ordered Hf0.5Zr0.25Ti0.25N (space group Cmmm); PET-OMAD-S (machine-learned potential) (remark: without LO-TO splitting); highest-frequency Γ mode without LO–TO splitting 587 1/cm
Ga1 O3 Y1 (space group P63/mmc); SevenNet-l3i5 (machine-learned potential); Voigt–Reuss–Hill shear modulus 66.09 GPa; E_Hill 174.6 GPa; c11 227.2 GPa; c12 110.8 GPa; c13 141.4 GPa; c33 226.0 GPa
O7 W1 Zn4 (space group F-43m), +1% biaxial strain in the (111) plane; DFT (LDA) (remark: doubtful); ΔE vs. the undeformed cell 1.804 meV per atom
C1 Hf1 N2 Ti2 (space group I4/mmm); MACE-MPA-0 (machine-learned potential) (remark: without LO-TO splitting); highest-frequency Γ mode without LO–TO splitting 565 1/cm
ordered W0.5Mo0.5GeSi (space group Amm2), +3% biaxial strain in the (001) plane; DFT (LDA) (remark: doubtful); density of states within about 0.2 eV of the Fermi energy 0.135 states/eV per atom
As1 Br1 Fe2 (space group P-6m2), spins alternating (10-10) planes; DFT (LDA); total magnetic moment per atom 0.00 μB per atom
Cl1 P1 Zr1 (space group P3m1), -1.6% biaxial strain in the (0001) plane; GW (G0W0@PBE); calculated band gap 2.21 eV
Ag1 As1 Li2 (space group Cmcm), on the lattice of Li2AgSb; DFT-PBE (remark: without LO-TO splitting); highest-frequency Γ mode without LO–TO splitting 299 1/cm
Cd1 Pb1 Se2 (space group P4mm); LDA (VWN); density of states within about 0.2 eV of the Fermi energy 0.183 states/eV per atom; average Fermi velocity 5.416 10⁵ m/s
Al2 In1 N3 (space group Cmc21), +1.5% uniaxial strain along [001]; DFT-r2SCAN; calculated smallest direct gap 1.908 eV
HfZrO4 (space group P21/c); HSE06@PBE; calculated band gap 5.59 eV
ordered Sn0.25Si0.75 (space group Pmma), +3% uniaxial strain along [010]; SevenNet-0 (machine-learned potential); volume per atom 23.6 Å3/atom
Ag2 Au7 Sn3 (space group P3m1); DFT-PBEsol; theoretical density 14.49 g/cc; nearest-neighbor distance averaged over all atoms 2.858 Å; a-axis length 4.716 Å; length of lattice vector c 11.61 Å; mean first-shell distance ⟨R⟩ for the Au site 3.051 Å
N8 Si3 Zr3 (space group R3); PET-OMat-S+D3(BJ) (machine-learned potential); E_form -1.27 eV/atom
LiNbO3-type magnesium metasilicate; DFT (LDA); calculated smallest direct gap 5.130 eV [expt.: MgSiO3 (enstatite, Pbca): band gap = 8.8 eV (300 K, normal-incidence specular reflectance)]
ordered Sn0.5Si0.5O2 (space group C2), at 3 GPa; DFT-PBE; calculated smallest direct gap 3.208 eV